First-principles data

1. Sr<sub>3</sub>Al<sub>2</sub>SnO<sub>9</sub> (P-3m1), H<sub>i</sub><sup>0</sup> defect, 45 atoms/cell: r2SCAN-L density of states within about 0.4 eV of the Fermi level 0.521 states/eV per atom
2. UNCl (P4/nmm): WC (remark: doubtful) density of states within about 0.4 eV of the Fermi level 1.579 states/eV per atom, spin polarisation near the Fermi level 93.89 %
3. NbAu (Cmme): r2SCAN+SOC density of states within about 0.4 eV of the Fermi level 0.611 states/eV per atom
4. Sc<sub>6</sub>Sn<sub>2</sub>O (P-3m1), Sc<sub>Sn</sub><sup>0</sup> defect, 27 atoms/cell: AM05 density of states within about 0.4 eV of the Fermi level 1.083 states/eV per atom
5. Mn<sub>2</sub>CoGe (P4/mmm): SOGGA density of states within about 0.4 eV of the Fermi level 0.916 states/eV per atom, spin polarisation near the Fermi level -7.32 %, largest spin moment on one atom 2.204 μB
6. Mg<sub>8</sub>Bi (I4/mmm), V<sub>Mg</sub><sup>0</sup> defect (next to 2 Bi and 10 Mg), 72 atoms/cell: vdW-DF-C09 (remark: doubtful) density of states within about 0.4 eV of the Fermi level 0.395 states/eV per atom
7. Ca<sub>2</sub>Cu<sub>3</sub>Ge (P6<sub>3</sub>/mmc), V<sub>Ge</sub><sup>0</sup> defect, 36 atoms/cell: LDA density of states within about 0.4 eV of the Fermi level 0.431 states/eV per atom
8. Ag<sub>2</sub>IrF<sub>6</sub> (P-31m): TM density of states within about 0.4 eV of the Fermi level 0.597 states/eV per atom, spin polarisation near the Fermi level -51.07 %, largest spin moment on one atom 0.646 μB